Within r²SCAN's bands fitted to HSE06's (without spin-orbit coupling), rhombohedral Ga₃SiAs₃ (space group R3, no. 146) (temperature: 300, bands: hse06, carriers: electrons, doping: 18) is found to have a HSE06 energy gap E_g of the underlying band structure of 1.62 eV.

alpha-ZrNI (temperature: 300, bands: hse06, carriers: electrons, doping: 18) was studied in r²SCAN's bands fitted to HSE06's (without spin-orbit coupling), where its HSE06 energy gap E_g of the underlying band structure equals 2.16 eV.